DFT results

## Pd2Zn (Pnma)
r2SCAN results
optical reflectivity R at 450 nm: 57 %
optical reflectivity R at 550 nm: 63 %
optical reflectivity R at 633 nm: 65 %
optical reflectivity R at 650 nm: 65 %

## Ag<sub>5</sub>GeTe<sub>6</sub> (C2/m, no. 12)
r²SCAN+rVV10 results
optical reflectivity R at 450 nm: 37 %
optical reflectivity R at 550 nm: 41 %
optical reflectivity R at 633 nm: 49 %
optical reflectivity R at 650 nm: 52 %

## Zr<sub>4</sub>InAlN<sub>2</sub> (P-6m2, no. 187)
r2SCAN results
optical reflectivity R at 450 nm: 56 %
optical reflectivity R at 550 nm: 54 %
optical reflectivity R at 633 nm: 50 %
optical reflectivity R at 650 nm: 50 %

## Mg<sub>2</sub>Rh (I4/mmm, no. 139)
r2SCAN results
optical reflectivity R at 450 nm: 41 %
optical reflectivity R at 550 nm: 58 %
optical reflectivity R at 633 nm: 59 %
optical reflectivity R at 650 nm: 60 %

## CaLaAu2 (Fm-3m)
r2SCAN results
optical reflectivity R at 450 nm: 21 %
optical reflectivity R at 550 nm: 63 %
optical reflectivity R at 633 nm: 67 %
optical reflectivity R at 650 nm: 66 %

## MgHf<sub>2</sub>ZrN<sub>4</sub> (Imma, no. 74)
r2SCAN results
optical reflectivity R at 450 nm: 5 %
optical reflectivity R at 550 nm: 55 %
optical reflectivity R at 633 nm: 67 %
optical reflectivity R at 650 nm: 69 %

## Ni<sub>2</sub>CuAgN (P4/mmm, no. 123)
r2SCAN results
optical reflectivity R at 450 nm: 40 %
optical reflectivity R at 550 nm: 47 %
optical reflectivity R at 633 nm: 43 %
optical reflectivity R at 650 nm: 42 %

## ZrAu<sub>9</sub> (C2/m, no. 12)
r2SCAN results
optical reflectivity R at 450 nm: 58 %
optical reflectivity R at 550 nm: 58 %
optical reflectivity R at 633 nm: 61 %
optical reflectivity R at 650 nm: 62 %